Computed values

We ran r2SCAN+U on LiMnVF6 (space group P4_2nm, #102) (at 300 K) and found that its grain-interior phonon thermal conductivity parallel to a at 100 nm grain size is 2.2 W m-1 K-1, its lattice contribution to the thermal conductivity along b within one grain of size 100 nm is 2.2 W m-1 K-1 and its c-axis κph within one 100 nm crystallite is 2.0 W m-1 K-1.
When Ca2BiSbO6 (space group R3, #146) (at 300 K) is calculated with DFT-r2SCAN, the phonon frequency below which 50% of the heat is carried for a grain size of 100 nm is 62 cm^-1 and the phonon frequency below which 90% of the heat is carried for a grain size of 100 nm is 240 cm^-1.
We ran r2SCAN+rVV10 and r2SCAN on BiAsTe3 (space group P21/m) and found that its wavenumber of the most intense infrared band is 53 cm^-1, its intensity of the strongest infrared line is 1156 km/mol, its ΣI_IR is 3241 km/mol and its ωLO,max is 196 cm^-1.
We ran DFT-r2SCAN on ε-Ni3N and found that its Tc (μ* = 0.10) is 0.15 K and its Tc (μ* = 0.16) is 0.00 K.
When Zn2In2S5 (space group P6_3mc, #186) is calculated with r2SCAN+rVV10 and r2SCAN, the mean polar LO phonon energy is 33 meV.
When negative charge carriers (e⁻) in Ba2Ge5Si3O18 (space group P-6, #174) is calculated with HSE06 + SOC, the thermopower at 900 K for a doping level of 1e+18 cm⁻³ is -542 μV K⁻¹, the thermopower at 900 K for a doping level of 1e+19 cm⁻³ is -346 μV K⁻¹ and the thermopower at 900 K for a doping level of 1e+20 cm⁻³ is -162 μV K⁻¹.
When MnAl2Se2S2 (space group C2, #5) is calculated with r2SCAN and HSE06, the C11 is 80.6 GPa, the C12 is 36.9 GPa, the C13 is 15.5 GPa, the C22 is 61.4 GPa, the C23 is 34.5 GPa and the C33 is 67.8 GPa.
We ran r2SCAN+rVV10 on Ba2ZnSb2 (space group Ibam, #72) and found that its square root of the per-axis mean-square displacement (MSD) of Ba at 0 K is 0.042 Å, its square root of the per-axis mean-square displacement (MSD) of Zn at 0 K is 0.049 Å and its square root of the per-axis mean-square displacement (MSD) of Sb at 0 K is 0.041 Å.
We ran DFT-r2SCAN on BaSeO4 (space group I41/a) and found that its square root of the per-axis mean-square displacement (MSD) of Ba at 298 K is 0.112 Å, its square root of the per-axis mean-square displacement (MSD) of Se at 298 K is 0.099 Å and its square root of the per-axis mean-square displacement (MSD) of O at 298 K is 0.141 Å.
When Ti4GaC3 (space group P6_3/mmc, #194) is calculated with DFT-r2SCAN, the ρ (I ∥ a) at 300 K is 14 uOhm cm and the electrical resistivity along the c axis at 300 K is 76 uOhm cm.
We ran DFT-r2SCAN on NiPd2Te2 (space group Ibam) and found that its Ni a-axis RMS displacement at 298 K is 0.100 Å, its square root of the b-axis mean-square displacement of Ni at 298 K is 0.100 Å, its root-mean-square displacement of nickel along the c axis at 298 K is 0.083 Å, its Pd a-axis RMS displacement at 298 K is 0.101 Å, its square root of the b-axis mean-square displacement of Pd at 298 K is 0.127 Å and its root-mean-square displacement of palladium along the c axis at 298 K is 0.102 Å.
We ran r2SCAN and r2SCAN+rVV10 on SrMgTe2 (space group R-3m) and found that its ωLO,max is 244 cm^-1.
When electrons in AuAlTe2 (space group Pccm) is calculated with HSE06 + SOC, the thermopower at 600 K for a doping level of 1e+18 cm⁻³ is -445 μV K⁻¹, the thermopower at 600 K for a doping level of 1e+19 cm⁻³ is -252 μV K⁻¹ and the thermopower at 600 K for a doping level of 1e+20 cm⁻³ is -98 μV K⁻¹.
When Ca4MgAl2Si3O14 (space group P1, #1) is calculated with DFT-r2SCAN (remark: signs depend on the cell's orientation), the NLO coefficient d13 is -0.25 pm/V, the NLO coefficient d22 is -0.24 pm/V, the NLO coefficient d12 is 0.21 pm/V, the NLO coefficient d33 is -0.17 pm/V, the NLO coefficient d14 is 0.15 pm/V and the NLO coefficient d23 is 0.15 pm/V.
When La2O2Te (space group I4/mmm, #139) is calculated with DFT-r2SCAN, the high-frequency relative permittivity is 6.18, the ionic permittivity is 15.3, the index of refraction (n) is 2.49, the optical anisotropy Δn is 0.188, the sub-bandgap reflectance is 0.182 and the electronic part of the polarisability (αel) is 17.0 Å³ per formula unit.
When BaGe4O9 (space group P321, #150) (at 300 K) is calculated with DFT-r2SCAN, the κ_lat (a axis) is 2.2 W m-1 K-1, the phonon thermal conductivity along b is 2.2 W m-1 K-1 and the phonon thermal conductivity parallel to c is 6.0 W m-1 K-1.